Task: estimate the DFT (r2SCAN) result for Nb5Pt4Au (#123).
Answer: nearest-neighbour spacing d(Au–Au) 2.81 Å, nearest-neighbour spacing d(Nb–Nb) 2.81 Å and nearest-neighbour spacing d(Pt–Pt) 2.81 Å

Task: estimate the r²SCAN+rVV10 result for FrGdS4 (#125).
Answer: nearest-neighbour spacing d(S–S) 2.10 Å, Gd–S nearest-neighbor distance 2.87 Å and Fr–S nearest-neighbor distance 3.63 Å